DFT results

BaSr8In12Se15 [P31m] was studied in r²SCAN+rVV10, where its net magnetic moment equals 0.0 μB/atom.
Within r2SCAN meta-GGA, PdPtIn2 [Fm-3m] is found to have a net magnetic moment of 0.0 μB/atom.
Ba3Si2O5Br4 [P4212] was studied in r2SCAN meta-GGA, where its net magnetic moment equals 0.0 μB/atom.
Within r2SCAN meta-GGA, Er₃Ni₇B₂ [P6₃/mmc] (remark: 4f moments left out) is found to have a net magnetic moment of 0.0 μB/atom. As measured, it has a saturation moment per atom of 1.56 μB (4.2 K, at 7 T).
InSb₃O₆(PO₄)₂ [R3̄m] was studied in r²SCAN+rVV10, where its net magnetic moment equals 0.0 μB/atom.
Within r²SCAN+U, K₃Mo₂O₈ [C2/m] (remark: the magnetic order is undecided) is found to have a net magnetic moment of 0.1 μB/atom.
Within r2SCAN meta-GGA, LaGeSe [P4/nmm] is found to have a net magnetic moment of 0.0 μB/atom.
LiYF4 [I41/a] was studied in rVV10, where its net magnetic moment equals 0.0 μB/atom.